First-principles data

Q: What does PBE give for orthorhombic AuGaS$_{2}$ [C222, #21]?
A: The E$_{f}$ is -0.35 eV per atom.

Task: estimate the r2SCAN result for tetragonal CeRuN$_{2}$ [P4/mmm, #123].
Answer: E$_{f}$ -0.92 eV per atom

Q: What does r2SCAN give for SrHgS2 [R-3m]?
A: The E$_{f}$ is -1.30 eV per atom.

Task: estimate the r2SCAN result for orthorhombic HoNiB$_{4}$ [Pbam, #55].
Answer: E$_{f}$ -0.59 eV per atom

Task: estimate the r2SCAN+D4 result for Hg3SiSe2F6 [P-3m1].
Answer: E$_{f}$ -1.99 eV per atom

Q: What does r2SCAN+rVV10 give for trigonal TlPbAs [P-3m1, #164]?
A: The E$_{f}$ is -0.06 eV per atom.

Q: What does r2SCAN give for tetragonal LaAlPb [I4$_{1}$md, #109]?
A: The E$_{f}$ is -0.51 eV per atom.

Q: What does HSE06 give for LiAuSe [Cmcm]?
A: The E$_{f}$ is -0.71 eV per atom.

Task: estimate the r2SCAN+rVV10 result for orthorhombic Hf$_{5}$Si$_{3}$N [Cmcm, #63].
Answer: E$_{f}$ -1.04 eV per atom

Q: What does r2SCAN+rVV10 give for monoclinic chromium(III) selenide (Cr$_{2}$Se$_{3}$) [C2/m, #12]?
A: The E$_{f}$ is -0.79 eV per atom.
In the lab, Cr2Se3 (phase not stated) shows a formation enthalpy of -268 kJ/mol, or -0.556 eV/atom (derived from transport rate data, chemical transport rates).

Q: What does r2SCAN give for NaGa2Al2 [I4/mmm]?
A: The E$_{f}$ is -0.17 eV per atom.

Task: estimate the r2SCAN result for orthorhombic CuAlSeS [I2$_{1}$2$_{1}$2$_{1}$, #24].
Answer: E$_{f}$ -0.85 eV per atom